PdTeIBr (space group P2<sub>1</sub>/m); rVV10 (remark: doubtful: the cell and its end members may not have kept one structure); PdTeI<sub>2</sub>–PdTeBr<sub>2</sub> mixing energy (P21/m endmembers as reference): 6.549 meV per atom